{"compound": "rhombohedral tristrontium aluminate", "space_group": "R-3m", "method": "r²SCAN+rVV10", "total magnetic moment per atom [Bohr magnetons per atom]": 0.0}
{"compound": "RhGaGe", "space_group": "P21/m", "method": "r²SCAN", "total magnetic moment per atom [Bohr magnetons per atom]": 0.0}
{"compound": "orthorhombic Al6Fe6Ca", "space_group": "Immm", "method": "r²SCAN", "total magnetic moment per atom [Bohr magnetons per atom]": 0.9}
{"compound": "monoclinic Bi2WO10Te2", "space_group": "C2/c", "method": "r²SCAN+rVV10", "total magnetic moment per atom [Bohr magnetons per atom]": 0.0}
{"compound": "orthorhombic SnIn2ZnO6", "space_group": "Ibca", "method": "r²SCAN+rVV10", "total magnetic moment per atom [Bohr magnetons per atom]": 0.0}
{"compound": "BiZn8Ta7O28", "space_group": "Cm", "method": "r²SCANh", "total magnetic moment per atom [Bohr magnetons per atom]": 0.0}
{"compound": "orthorhombic InEr2Se", "space_group": "Cmcm", "method": "r²SCAN+rVV10", "remark": "4f moments left out", "total magnetic moment per atom [Bohr magnetons per atom]": 0.0}
{"compound": "tetragonal ScNd2Si2", "space_group": "P4/mbm", "method": "r²SCAN", "remark": "4f moments left out", "total magnetic moment per atom [Bohr magnetons per atom]": 0.1}